DFT results

tetragonal Ta₂VRh (P4/mmm) was studied in r2SCAN meta-GGA, where its orbital-resolved DOS at EF for Ta 5d (eV⁻¹ per Ta atom) equals 0.58, its orbital-resolved DOS at EF for V 3d (eV⁻¹ per V atom) equals 0.97 and its orbital-resolved DOS at EF for Rh 4d (eV⁻¹ per Rh atom) equals 0.60.